{"formula": "the reaction CH3CH2C(O)CHCCHC* → CH3CH2C(O)CHCCC* + H* on Ir(211)", "xc": "rev-vdW-DF2", "remark": "this method missed its lab check", "activation energy from the adsorbed reactant [eV]": 1.01}
{"formula": "TaBr2(ads) → TaBr(ads) + Br(ads) on ε-TaN(10-11) (N termination)", "xc": "optB88-vdW//rev-vdW-DF2", "remark": "the same calculation in rev-vdW-DF2 missed its lab check", "activation energy from the adsorbed reactant [eV]": 0.01}